| Formula | System | Theory | Remark | Core-level Zn 2p binding-energy shift (relative to its element's mean in the defect-free film) [eV] |
|---|---|---|---|---|
| a-InGaZnO$_{4}$ at a low density of 5.24 g/cm³ | Zn atom (neighbours O at 1.95, 1.99 and 2.03 Å; H at 1.65 Å; nearest metal Ga at 2.74 Å; 1.65 Å from the defect) at an O vacancy with one H 2.1 Å away (charge -1; as H on metal; the missing O was bonded to 2 Ga and 1 Zn; the metals nearest to the vacant site are Ga at 1.4 Å, Ga at 1.4 Å, Zn at 1.9 Å, Ga at 3.8 Å and In at 3.8 Å) | LAK ΔSCF on r2SCAN geometries | not checked against measurements; a learned potential made the glass; metals trap two of the electrons, and in HSE06 such forms are almost never as stable as charge +1; without the cell's charged background, about 0.2 eV higher per unit of positive charge | -0.01 |
| amorphous In-Zn-O with In:Zn = 1:2 | Zn atom (with a share of the trapped electrons; neighbours O at 1.99, 2.00 and 2.44 Å; nearest metal Zn at 2.41 Å; 1.46 Å from the defect) at an O vacancy with one H 2.9 Å away (charge -1; as H on metal; the missing O was bonded to 1 In and 3 Zn; the metals nearest to the vacant site are Zn at 1.5 Å, Zn at 1.6 Å, Zn at 1.9 Å, In at 2.7 Å and In at 2.9 Å) | r2SCAN ΔSCF | not checked against measurements; a learned potential made the glass; metals trap two of the electrons, and in HSE06 such forms are almost never as stable as charge +1; without the cell's charged background, about 0.2 eV higher per unit of positive charge | 0.78 |